Calculated properties

PBE+D3 predicts that MgZn5O6 (P31m) has a harmonic average of the effective mass of holes over crystal directions of 0.590 m_e.